Calculated properties

Calculations on InGaSb2 (I-42d) with PET-MAD-S 1.6 (machine-learned potential) yield a formation energy of -0.23 eV/atom.
Calculations on Co2ZnGe2 (P-3m1) with hybrid DFT (HSE06) yield a formation energy of 0.12 eV/atom.